DFT results

With DFT-LDA, we obtain for Mg2YPd3 intermetallic [#123] a density of states within about 0.2 eV of the Fermi level of 0.458 states/eV per atom. With HSE, we obtain for the indium gallium aluminum arsenide InGa2AlAs4 [#82] a computed smallest direct gap of 1.432 eV. Calculations on MoSiC2 [#31] with MACE-MPA-0 (machine-learned potential) (remark: doubtful: the cell is unstable against strain in DFT) yield a shear modulus (Hill average) of 73.31 GPa, a Young's modulus (Hill average) of 189.4 GPa, a Poisson's ratio (Hill average) of 0.292, a longitudinal speed of sound in a polycrystal of 6.863 km/s, a transverse speed of sound in a polycrystal of 3.719 km/s and an elastic Debye temperature of 545.9 K. Calculations on mercurous fluoride [#139] (at 2 GPa) with rVV10 (remark: without LO-TO splitting) yield a highest zone-center phonon of 312 cm⁻¹. With r²SCAN, we obtain for Sc2MoAl2Ga [C2/m] a formation energy of -0.49 eV per atom. Calculations on Ru2NiAl3 intermetallic [#65] with r²SCAN (remark: without LO-TO splitting) yield a highest zone-center phonon of 406 cm⁻¹. With PET-MAD-S 1.6 (machine-learned potential), we obtain for Ag2ScGaSe4 [I-4] a bulk modulus of 52 GPa. Calculations on Ti4PdPt3Ge4 [P-43m] with r²SCAN (remark: doubtful) yield a mean electronic relative permittivity of 18.04 and a long-wavelength refractive index (mean over directions) of 4.247. Calculations on the sodium lead cadmium chloride Na2PbCdCl6 [#146] (+0.5% uniaxial strain along [1-100]) with r²SCAN yield a lowest optical phonon at the zone centre (negative if imaginary) of 60.57 cm⁻¹, a mean electronic relative permittivity of 3.201 and a long-wavelength refractive index (mean over directions) of 1.789. With DD-r2SCANH, we obtain for 10H-silicon carbide [#156] a computed smallest direct gap of 4.484 eV. In the lab, SiC (cubic, F-43m) shows a smallest direct gap of 6.0 eV (300 K). With BLYP, we obtain for BaMgC2O6 [#148] a computed smallest direct gap of 4.365 eV. Calculations on Rb2Cu2SSe [#38] with GGA-PBEsol (remark: without LO-TO splitting) yield a highest zone-center phonon of 413 cm⁻¹.